We ran optB88-vdW//r2SCAN+rVV10 on the reaction SiH2I2 → SiH2I* + I* at a full inhibitor layer of (dimethylamino)trimethylsilane (bound by SiMe3(NMe2) → SiC5H14N* + ½ H2; 2.0 per nm²) on clean (110) surface of tungsten (1.48 nm² surface unit cell) (remark: not checked against measurements; other bonds change too; the inhibitors move aside, over an unknown barrier) and found that its reaction energy with the products still adsorbed, referenced to the separated reactants is -3.42 eV. We ran rev-vdW-DF2 on the reaction Rh(CH₂CHCH₂)₃* + H* → Rh(CH₂CHCH₂)₂* + CH₃CHCH₂* on the Al/Rh-terminated RhAl(110) surface (remark: this method puts whole depositions too far uphill) and found that its ΔE of reaction with adsorbates at infinite separation is -2.32 eV. When C₂H₅* → CH₃CH* + H* on the Si-terminated TaSi₂(101̄2) surface is calculated with RPBE//rev-vdW-DF2 (remark: not checked against measurements), the ΔE of reaction with adsorbates at infinite separation is 0.30 eV. We ran optB88-vdW//r2SCAN+rVV10 on the reaction [C2H5O]* + Ru(EtCp)2 → EtCp* + [C2H5O]Ru(EtCp) (Ru(EtCp)2 = bis(ethylcyclopentadienyl)ruthenium) at a full inhibitor layer of ethanol (bound by EtOH → C2H5O* + ½ H2; 4.7 per nm²) on clean (111) surface of copper (1.48 nm² surface unit cell) (remark: not checked against measurements) and found that its reaction energy including product desorption, relative to the separated reactants is 2.07 eV. When the reaction N(CH3)2* → CH3NCH2* + H* on Ru(0001) is calculated with rev-vdW-DF2 (remark: not checked against measurements), the ΔE of reaction with adsorbates at infinite separation is -0.37 eV. When N(CH₃)₂* dissociation to CH₃NCH₂* + H* on Si-terminated PtSi(011) (cell axes ordered b < a < c) is calculated with r2SCAN+rVV10//rev-vdW-DF2 (remark: not checked against measurements), the ΔE of reaction with adsorbates at infinite separation is -0.12 eV. We ran RPBE//r2SCAN+rVV10 on the etch step *ReCl4 + *Cl → ReCl5(g) (the Re is an adatom, and takes Cl from the terrace) on Re(0001) with a terrace Cl density of 1.0 per nm² (surface unit cell of 1.05 nm²) (remark: not checked against measurements; a structure isn't fully relaxed) and found that its energy of reaction forming the adsorbed product, lowest-energy structure found is 0.48 eV. When the CoF* → Co* + F* step on the (100) surface of CoSi with mixed Co/Si termination is calculated with r2SCAN+rVV10//rev-vdW-DF2 (remark: this method puts whole depositions too far uphill; the energy of spin polarization is rev-vdW-DF2's; the slab's lower magnetic state isn't used), the ΔE of reaction with adsorbates at infinite separation is 0.12 eV. We ran RPBE//rev-vdW-DF2 on SiCl₂I₂* → SiClI₂* + Cl* on the Si-terminated tetragonal WSi₂(112) surface (remark: not checked against measurements; an adsorbate has partly split) and found that its ΔE of reaction with adsorbates at infinite separation is -0.80 eV. When the reaction Si-N + HCl → Si-Cl + H-N of one molecule with one Si-N bond in Si₃N₄ (amorphous) (for one representative 1.65 Å Si–N bond, attacked Si coordinated by 4 N, leaving N by 2 Si, Si–N–Si angle 129°) is calculated with r2SCAN+rVV10 (remark: this method missed its lab check on reaction energies; a learned potential made the glass; other bonds change too; the molecule splits at another bond first; the attacked bond doesn't fully break), the overall reaction energy from the free gas molecule and guest-free glass to the product (negative if downhill) is 1.66 eV. We ran r2SCAN+rVV10 on the reaction SiCl2(g) → SiCl2* (addition to dangling bonds; the Si atom bridges the two sites) at two bonded surface atoms (bare Ge and bare Ge) on H-terminated Si(110) except at the reaction site (surface cell area 1.25 nm²) (remark: not checked against measurements) and found that its reaction energy from separated reactants to product is -1.95 eV. We ran rev-vdW-DF2//r2SCAN+rVV10 on the etch step (*Si)GeF3 + F(g) → *Si• + GeF4(g) (F• breaking the last Ge-Si back bond, from the Ge side; once the site has reacted with 2 F2; Ge in place of the reacting Si atom) on silicon (100)-(2×1) with a single fluorine on each dimer atom (surface unit cell of 1.18 nm²) (remark: not checked against measurements; its electronic state is in doubt) and found that its reaction energy before product desorption, relative to the separated reactants is -3.40 eV and its desorption energy of the gaseous reaction product is 0.42 eV. We ran RPBE//rev-vdW-DF2 on AlH₂F* → AlH₂* + F* on the Al-terminated Al₃Ti(110) surface (remark: this method puts whole depositions too far uphill) and found that its ΔE of reaction with adsorbates at infinite separation is 0.41 eV. When the elementary step Ir(CH₂CHCH₂)₃* + * → Ir(CH₂CHCH₂)₂* + CH₂CHCH₂* on Ir(111) is calculated with r2SCAN+rVV10//rev-vdW-DF2 (remark: this method puts whole depositions too far uphill), the ΔE of reaction with adsorbates at infinite separation is -3.53 eV. When the surface reaction SiCl₃I* → SiCl₂I* + Cl* on the Ni-terminated δ-Ni₂Si(100) surface (axes b < a < c) is calculated with rev-vdW-DF2 (remark: not checked against measurements; a bond is so stretched that an adsorbate may be little more than its pieces), the ΔE of reaction with adsorbates at infinite separation is -1.51 eV. We ran HSE06-D3(BJ)//r2SCAN+rVV10 on the reaction O-[C3H9Si]* + MoO2Cl2 → O-MoOCl2(O[C3H9Si])* at a full inhibitor layer of (dimethylamino)trimethylsilane (bound by SiMe3(NMe2) + H* → SiC3H9* + C2H7N; 2.5 per nm²), less one molecule per cell, on amorphous Si2N2O with 1.7 NH2, 3.4 OH and 3.4 NH per nm² (1.18 nm² cell) (remark: not checked against measurements; its edge-sharing tetrahedra may be unusually reactive; one patch of a glass that a learned potential made; the slab has a lower form) and found that its reaction energy with the products still adsorbed, referenced to the separated reactants is -0.43 eV. We ran rev-vdW-DF2 on r2SCAN+rVV10 geometries on the reaction Si-Si + HCl → Si-Cl + H-Si of one molecule with one Si-Si bond in amorphous hydrogenated silicon carbide (a-SiC:H) containing 42 at.% hydrogen (Si₄₀C₄₄H₆₀ model) (search over bonds of this kind, lowest result) (remark: the same calculation in r2SCAN+rVV10 missed its lab check on reaction energies; the glass is a bond-switching model) and found that its overall reaction energy from the free gas molecule and guest-free glass to the product (negative if downhill) is -0.72 eV. When the reaction H₂O* + Cl* → HCl* + OH* on the Al/Sc-terminated Al₃Sc(111) surface is calculated with r2SCAN+rVV10//rev-vdW-DF2 (remark: not checked against measurements), the ΔE of reaction with adsorbates at infinite separation is 0.63 eV. We ran optB88-vdW//rev-vdW-DF2 on the reaction MoCp2Cl2* + Al(CH3)3* → MoCp2Cl* + Al(CH3)3Cl* on Mo(110) (remark: this method puts whole depositions too far uphill; a pose with a barely broken bond is lower) and found that its ΔE of reaction with adsorbates at infinite separation is -2.07 eV. When the reaction [C5H7O2]* + Mo(C6H6)2 → [C5H7O2]Mo(C6H6)* + C6H6 at a full inhibitor layer of acetylacetone (enol) (bound by Hacac → C5H7O2* + ½ H2; 3.4 per nm²), less one molecule per cell, on bare TiN(100) (1.78 nm² cell) is calculated with rev-vdW-DF2//r2SCAN+rVV10 (remark: not checked against measurements; a structure isn't fully relaxed), the reaction energy with the products still adsorbed, referenced to the separated reactants is 0.43 eV and the reaction energy including product desorption, relative to the separated reactants is 0.72 eV. We ran HSE06-D3(BJ)//r2SCAN+rVV10 on the etch step HF(g) → F (on 1 Sn) + H (on 1 O) (HF splitting its H-F bond, starting over Sn and O) on bare rutile SnO2(110) (1.29 nm² cell) (remark: not checked against measurements; sensitive to the slab's thickness) and found that its reaction energy relative to the separated reactants is -2.17 eV. When the elementary step CHCHCCHC* + * → CHCCHC* + CH* on Co(0001) is calculated with r2SCAN+rVV10//rev-vdW-DF2 (remark: not checked against measurements; its magnetic state may differ from rev-vdW-DF2's), the ΔE of reaction with adsorbates at infinite separation is 0.35 eV. We ran rev-vdW-DF2//r2SCAN+rVV10 on the reaction [C4H9S]* + MoO2Cl2 → Cl* + [C4H9S]MoO2Cl at a full inhibitor layer of butanethiol (bound by BuSH + OH* → C4H9S* + H2O; 3.1 per nm²) on non-crystalline Ta₂O₅ with 4.7 surface OH groups per square nanometer (1.27 nm² surface unit cell) (remark: not checked against measurements; one patch of a glass that a learned potential made; the slab has a lower form) and found that its reaction energy with the products still adsorbed, referenced to the separated reactants is -1.03 eV and its reaction energy including product desorption, relative to the separated reactants is 0.01 eV. We ran optB88-vdW//rev-vdW-DF2 on MoO₂I* → MoOI* + O* on the Si-terminated tetragonal MoSi₂(112) surface (remark: this method puts whole depositions too far uphill; the surface itself rearranges) and found that its ΔE of reaction with adsorbates at infinite separation is -0.10 eV. We ran rev-vdW-DF2 on scission of chemisorbed SiClI into adsorbed SiCl and adsorbed I on CsCl-type RuSi(110) with Ru/Si termination (remark: not checked against measurements) and found that its ΔE of reaction with adsorbates at infinite separation is -0.40 eV. When the dissociation of adsorbed CCHCHCHCO into adsorbed CCHCHCHC and O on O-precovered Rh(111) (7.9 O atoms per nm²) (1.01 nm² surface supercell) is calculated with optB88-vdW//rev-vdW-DF2 (remark: not checked against measurements; the layer rearranges into a higher form than its reference, and a lower one may exist; the search may have missed a lower arrangement of the layer), the ΔE of reaction with adsorbates at infinite separation is 0.69 eV. When CH₂CH* dissociation to CH₂C* and H* on the Mo/N termination of β-Mo₂N(001) is calculated with RPBE//rev-vdW-DF2 (remark: not checked against measurements), the ΔE of reaction with adsorbates at infinite separation is -0.62 eV. We ran RPBE//r2SCAN+rVV10 on the reaction O-H* + TiCl4 → O-TiCl3* + HCl (first ligand exchange) on hydroxylated β-Ga2O3(010), with 5.8 terminal OH and 5.8 bridging OH per nm² (1.37 nm² cell) (remark: not checked against measurements; other bonds change too) and found that its E_rxn (separated products vs. separated reactants) is 0.08 eV, its reaction energy ΔE, separated reactants → adsorbed products (before desorption) is 0.23 eV and its energy cost of desorbing the gaseous product from the surface is -0.14 eV. We ran r2SCAN+rVV10 on the etch step (*NH)(*O)2SiF + HF(g) + NH3(g) → (*NH)(*O)SiF2 + *OH + NH3(g) (HF breaking the Si-O back bond, with NH3 as the proton's relay; NH in place of one of the site's O neighbours) on α-cristobalite SiO2(101) with 4.9 single silanols per nm² (1.63 nm² cell) (remark: not checked against measurements) and found that its energy of reaction for infinitely separated reactants and products is 0.13 eV, its energy of the separated products relative to the separated reactants for the best site found is -0.42 eV and its energy of the adsorbed products relative to the separated reactants is -0.47 eV. When the reaction [C2H5O]* + Ru(EtCp)2 → EtCp* + [C2H5O]Ru(EtCp) (Ru(EtCp)2 = bis(ethylcyclopentadienyl)ruthenium) at a full inhibitor layer of ethanol (bound by EtOH + OH* → C2H5O* + H2O; 5.4 per nm²), less one molecule per cell, on amorphous Al2O3 with 7.2 OH per nm² (1.11 nm² cell) is calculated with HSE06-D3(BJ)//r2SCAN+rVV10 (remark: not checked against measurements; one patch of a glass that a learned potential made; the slab has a lower form), the reaction energy including product desorption, relative to the separated reactants is 3.81 eV. We ran optB88-vdW//rev-vdW-DF2 on transfer of one I atom from adsorbed cyclo[CH(SiI₂)CHCHCHCH] to the surface, giving cyclo[CH(SiI)CHCHCHCH]*, on the silicon-terminated (110) facet of Mo₃Si (remark: not checked against measurements) and found that its ΔE of reaction with adsorbates at infinite separation is 0.21 eV. We ran RPBE//rev-vdW-DF2 on the reaction SiClN(C(CH3)(NCH3))(CH3)* → Me-amd* + SiCl* on Si-terminated NiSi2(111) (Me-amd: N,N'-dimethylacetamidinate) (remark: not checked against measurements) and found that its ΔE of reaction with adsorbates at infinite separation is -0.06 eV.